First-principles data

According to MGGAC, the (100) surface of tetragonal PtTi₂Si₂ (space group No. 127) (9.3 Å film) has an electronic DOS in a window of about ±0.2 eV centered on the Fermi energy of 0.709 states/eV per atom.
At the HSE level, the (11-20) surface of CaAu2AgAl2 (space group P-3m1) (11.1 Å film) (remark: doubtful: it includes the strain energy of another functional's geometry) shows a surface formation energy of 1.0 J/m^2.
According to BEEF-vdW, the (100) surface of tetragonal PdCs₂H₄ (space group No. 136) (6.1 Å film) has a calculated band-gap energy of 2.6 eV.
According to r2SCAN+rVV10, vanadium at the Si position in thortveitite (scandium disilicate) (1 in 8) has a substitutional energy of 1.9 eV.
According to r²SCAN, Ba3Si2As4 (space group C2/c) has an enthalpy of formation of -1.0 eV per atom.
According to r2SCAN-L, a free-standing 2D crystal of monoclinic ordered PtS₁.₅Se₀.₅ (space group No. 8) (1 layer) (remark: doubtful) has an ionisation energy of 6.4 eV.
At the r2SCAN+D3(BJ) level, Zn at the In position (site 4 of 6) in trigonal GaIn₃Se₂S₂ (space group No. 156) (1 in 18) shows a substitutional energy of 0.8 eV.
At the optB88-vdW level, the (11-20) surface of hexagonal PdBaP (space group No. 187) (10.4 Å film) shows an E_vac − E_F of 3.2 eV.